According to r2SCAN+rVV10, the reaction O-Zr(NEtMe)3* + H2O → O-Zr(NEtMe)2(OH)* + HNEtMe (co-reactant's ligand exchange; following O-H* + Zr(NEtMe)4 → O-Zr(NEtMe)3* + HNEtMe; the grafted Zr is bonded to two O of the surface) on hydroxylated monoclinic-phase ZrO2 (-111), bridging OH site density 4.5 per nm² (A = 1.33 nm² per surface cell) has a length of the new Zr-O bond in the product of 1.96 Å.